NaLiZnSiSe4 in Pc; r²SCAN; ε(0): 7.7
KClF in I4/mmm, No. 139; r²SCAN; ε(0): 7.1
CaIn2TiO6 in R3; r²SCAN; ε(0): 16.9
CsIrSe₂ in P6₃/mmc, No. 194, keeping the CsIrS₂ lattice; GGA-PBEsol; ε(0): 12.5
La₄N₂O₃ in C2/m, No. 12; r²SCAN; ε(0): 29.5
Na₂InSbI₅Br in P1, No. 1; GGA-PBEsol (remark: doubtful); ε(0): 19.8
CaPb2Br5Cl in Cm; GGA-PBEsol; ε(0): 12.7
NaCd2InSe3S in Cm; r²SCAN; ε(0): 8.7